Calculated properties

r2SCAN+rVV10 gives monoclinic Hf0.5Zr0.5O2, space group P21/c, with Sn substituted on 6.25% of the cation sublattice (on a (111) polar-phase template at -2% epitaxial strain, in its own energetically favored orientation, one Hf15Zr15Sn2O64 quasirandom configuration) (remark: the monoclinic phase is strongly distorted) a mean Bader charge of Sn of 2.61 e, a mean Bader charge of Hf of 2.73 e, a mean Bader charge of Zr of 2.69 e and a mean Bader charge of O of -1.35 e.